With r2SCAN+rVV10, we obtain for MgZn2Se3 in Cc, monoclinic an area fraction of the dominant facet family in the Wulff shape of 33 % and a sphericity of the Wulff shape of 0.905.
With DFT (r2SCAN), we obtain for ZrMnFe in Cmcm (remark: 36% if the elements aren't told apart) an area fraction of the dominant facet family in the Wulff shape of 27 %.
With DFT (r2SCAN), we obtain for ScHf5N6 in C2/m, monoclinic (remark: 100% if the elements aren't told apart) an area fraction of the dominant facet family in the Wulff shape of 67 %.
With r2SCAN+rVV10, we obtain for TlPm4Te3 in Cmmm, orthorhombic (remark: 97% if the elements aren't told apart) an area fraction of the dominant facet family in the Wulff shape of 67 %.
Calculations on Zr5TaSi4 in P4/m, tetragonal with DFT (r2SCAN) (remark: 29% if the elements aren't told apart) yield an area fraction of the dominant facet family in the Wulff shape of 22 %.
Calculations on Ta3Te2 in I4/mmm with DFT (r2SCAN) yield an area fraction of the dominant facet family in the Wulff shape of 84 %, a flatness of the Wulff polyhedron of 11.597 and an elongation of the equilibrium morphology of 1.
With DFT (r2SCAN), we obtain for Ni7Zn2Ga3 in Fmmm, orthorhombic (remark: 75% if the elements aren't told apart) an area fraction of the dominant facet family in the Wulff shape of 42 %.
Calculations on Nd4GeSe3 in I4/mmm, tetragonal with r2SCAN+rVV10 (remark: 90% if the elements aren't told apart) yield an area fraction of the dominant facet family in the Wulff shape of 60 %.
With r2SCAN+D4, we obtain for silicon monoselenide (SiSe) in Cmc21, orthorhombic an area fraction of the dominant facet family in the Wulff shape of 70 %, a mean surface energy of the equilibrium morphology of 0.27 J m⁻² and an energy of formation for a particle 5 nanometres in size of -0.252 eV atom⁻¹.
With r2SCAN+rVV10, we obtain for Cu2HgSnTe3Se in Cm, monoclinic (remark: 25% if the elements aren't told apart) an area fraction of the dominant facet family in the Wulff shape of 16 %.
Calculations on Ba2ZnIn3 in Cm, monoclinic with r2SCAN+rVV10 (remark: 51% if the elements aren't told apart) yield an area fraction of the dominant facet family in the Wulff shape of 28 %.
With DFT (r2SCAN), we obtain for Ni3CuGa in Pnma, orthorhombic (remark: 70% if the elements aren't told apart) an area fraction of the dominant facet family in the Wulff shape of 36 %.